ordered In<sub>0.75</sub>Ga<sub>0.25</sub>Se (space group No. 156), ε<sub>biax</sub> = +1% in the (0001) plane by r2SCAN+D4 → electron band mass 0.10 mₑ
Rb<sub>3</sub>Cl<sub>2</sub>Br (space group No. 164) by DFT-PBE → electron band mass 0.36 mₑ
AlP (space group No. 166), lattice fixed to that of GaP by DFT-PBE → electron band mass 0.24 mₑ
B1 AgCl by DFT-PBEsol → electron band mass 0.26 mₑ; vs experiment: electron mass = 0.43 m_e
Li2HOI (space group Pnma) by LAK → electron band mass 0.41 mₑ
AgSbSSe (space group No. 160) by LAK (remark: doubtful) → electron band mass 0.93 mₑ
SiO<sub>2</sub> (space group No. 15), under uniaxial strain of -0.8% in the [001] direction by DFT-PBEsol → electron band mass 0.55 mₑ; vs experiment: SiO2 (amorphous): electron mass = 0.5 m_e (film, tunnelling effective mass, thermally grown thin oxide, Fowler-Nordheim tunnelling)
Mg<sub>5</sub>ZnO<sub>6</sub> (space group No. 65), P = 12 GPa by DFT-PBEsol → electron band mass 0.35 mₑ
MgY<sub>2</sub>Te<sub>4</sub> (space group No. 187), under biaxial strain of +2% in the (0001) plane, other dimensions fixed by revPBE → electron band mass 1.11 mₑ
Ruddlesden-Popper Sr<sub>2</sub>HfO<sub>4</sub> by SCAN (remark: doubtful) → electron band mass 0.51 mₑ
InGa2AlO6 (space group R3), +1.5% biaxial strain in the (0001) plane by DFT-PBE → electron band mass 0.22 mₑ
ScGeSe2I (space group I-4m2) by DFT (LDA) → electron band mass 0.20 mₑ